Simulation summary

A neutral Mn vacancy (next to 3 Al, 6 Mn and 3 Ta) in Ta2CrMn8Al (P3m1) (36-atom cell) was studied in r2SCAN+rVV10 (remark: doubtful), where its density of states N(E) averaged over approximately EF ± 0.4 eV equals 0.970 states/eV per atom, its electron spin polarization in an energy window around EF equals 6.54 %, its total spin magnetic moment of the cell equals 21.94 μ_B and its maximum atom-resolved spin moment equals 2.564 μ_B.
Within hybrid DFT (HSE06), the (110) face of Rb2KOCl (Cmcm) (11.8 Å thick) is found to have a specific surface energy of 0.23 J/m².